Calculated properties

monoclinic HfO2 in P21/c, interstitial Li, charge 0, spin 1/2, about C1 symmetry, nucleus: Hf with 7 O at 2.03 to 2.25 Å, 3.65 Å from the atom with the most spin / PBEsol on HSE06 geometries (remark: this charge is never the stable one) / net spin on the atom (in its Voronoi cell): 0.011 electrons